Task: estimate the optB88-vdW//rev-vdW-DF2 result for HCOO/Mo(111) (A = 1.2 nm²) (remark: the surface itself rearranges; a forced packing, past saturation).
Answer: coverage-dependent average formation energy per adsorbate, θ = 12.5 nm⁻², relative to H2O, CH4 and H2 in the gas phase 1.00 eV

Task: estimate the r2SCAN+rVV10//rev-vdW-DF2 result for the Ru(0001) surface with a 2,4-pentanedionate adlayer (1.59 nm² cell, acac: acetylacetonate) (remark: not checked against measurements; a forced packing, past saturation).
Answer: coverage-dependent average formation energy per adsorbate, θ = 5.0 nm⁻², relative to CH4, H2O and H2 in the gas phase 5.39 eV

Task: estimate the RPBE//rev-vdW-DF2 result for an amidinate adlayer of MeC(NMe)2 on NiSi(111) terminated by both Ni and Si (1.54 nm² cell, Me-amd: N,N'-dimethylacetamidinate) (remark: not checked against measurements; a forced packing, past saturation).
Answer: coverage-dependent average formation energy per adsorbate, θ = 4.5 nm⁻², relative to CH4, NH3 and H2 in the gas phase 6.66 eV